DFT results

Crystal & Space group & Case & Method & Remark & Result \\
\hline
karrooite (Ti$_{2}$MgO$_{5}$) & - & (0 0 1) surface plane, outermost layer MgO, subsurface O, from the bulk band edges & r2SCAN & - & electron affinity 2.32 eV \\
In$_{4}$CdAs$_{4}$Se & R3m, no. 160 & $\mathrm{v_{Cd}}$, growth conditions giving the lowest defect formation energy & r2SCAN+rVV10 with HSE06 band edges & further charges may be stable & formation energy with Fermi level at valence band top (charge -1) 2.17 eV; formation energy with Fermi level at valence band top (charge -2) 2.28 eV \\
diamond-cubic C & - & migration of the sodium interstitial, q=+1 & r2SCAN & - & migration barrier (in all three dimensions) 2.00 eV \\
(1 0 5)-oriented Hf$_{3}$Ba$_{4}$O$_{10}$ surface & I4/mmm, no. 139 & outermost layer a half-occupied layer of Ba$_{2}$O, subsurface O, from the bulk band edges & r2SCAN & - & ionization energy 4.37 eV \\
(01$\bar{1}$1)-oriented A-type La$_{2}$O$_{3}$ surface & - & outermost layer O, subsurface La, from the bulk band edges & r2SCAN & - & ionization energy 5.26 eV \\
ScTeCl & Pmmn, no. 59 & - & r2SCAN+rVV10 & - & calculated layer band gap 0.71 eV; calculated layer least direct gap 1.01 eV; calculated layer band gap with spin-orbit coupling 0.65 eV \\
(1 0 0)-oriented Cd$_{4}$HgO$_{5}$ surface & I4/m, no. 87 & outermost layer a half-occupied layer of HgO, subsurface CdO & r2SCAN & - & outer atoms move out from slab middle (Hg) -0.02 Å; outer atoms move out from slab middle (O) -0.13 Å \\
Ag2ZnIn2S5 & Cm & interstitial H & HSE06 & - & transition level above valence band (+1/0) 1.22 eV; transition level below conduction band (+1/0) 0.02 eV \\